compound & symmetry & method & remark & density of states within about 0.2 eV of the Fermi level [states/eV per atom] \\
\hline
NbMo$_2$ & P4/mmm & vdW-DF-C09 & doubtful & 0.514 \\